DFT results

r2SCAN+rVV10 gives Sc<sub>3</sub>Rh<sub>2</sub>Ag [P4/mmm, No. 123] (remark: doubtful) a near-Fermi-level density of states (DOS, window half-width ≈ 0.2 eV) of 0.456 states/eV per atom.

PET-OMat-S (machine-learned potential) gives Al<sub>3</sub>InTe<sub>4</sub> [I-42m, No. 121] a volume per atom of 29.5 Å³ per atom.